compound	system	functional	remark	shortest O–Hf bond length [angstrom]	maximum bond distance r_max(O–Hf) [angstrom]	substrate–adsorbate bond distance d(O–Ru) [angstrom]
hydroxylated monoclinic HfO2(-111), with 2.3 terminal OH and 2.3 bridging OH per nm²	surface O atom (bonded to 3 Hf, and to Ru of the adsorbate; 1.4 Å below the adsorbate-free surface's top heavy atom; one of 2 alike) beside the adsorbed product of the step O-H* + RuCp2 → O-Ru(C5H5)* + CpH, coverage 0.76 per nm²	r2SCAN+rVV10	the product may have lower forms	2.18	2.27	2.20